First-principles data

According to RPBE ΔSCF on r2SCAN+rVV10 geometries, a surface Mo atom (bonded to 10 Mo, and to N of the adsorbate; 0.1 Å above the adsorbate-free surface's top heavy atom; one of 2 alike) beside the adsorbed product of the step SiMe3(NMe2) → SiMe3* + NMe2* on Mo(110) (clean surface) (0.89 nm⁻² coverage) (remark: its lab check passed, but had no case like this; the product may have lower forms) has a Mo 3d5/2 BE (vs. EF, one-point calibration to experiment) of 227.74 eV and a Mo 3d5/2 BE shift from the substrate signal of -0.16 eV.